Computed values

Ta5Mo2C5 (tantalum molybdenum carbide) [No. 139]
functional: r2SCAN
total magnetic moment per atom: 0.00 μB/atom

Sc2TiGa [P-3m1]
functional: r2SCAN
average volume per atom: 19.7 Å3/atom

Hf6Ge5 (hafnium germanide) [No. 72]
functional: r2SCAN
ΔEf: -0.70 eV/atom

SrZn5 intermetallic [No. 191], (11-21) surface plane
functional: r2SCAN
WF: 3.45 eV

Ti4Bi3O2 (titanium bismuth oxide) [No. 123]
functional: r2SCAN
ρ_calc: 7.12 g/cm³
signed distance to the hull of all other phases (positive above): 96 meV per atom
E_coh per atom: 4.73 eV/atom
D(EF): 0.46 per eV per atom

LiCa2Si3 (lithium calcium silicide) [No. 191]
functional: PBEsol
ΔEf: -0.45 eV/atom

Sr15Co2Sc2Ti6O35 [P-1], (001) surface
functional: r2SCAN
adsorption energy of undissociated CH4 with the run's XC functional: -0.15 eV

Y2Mn2O7 [Fd-3m]
functional: r²SCAN+U
shear modulus: 121 GPa
Young's modulus E: 304 GPa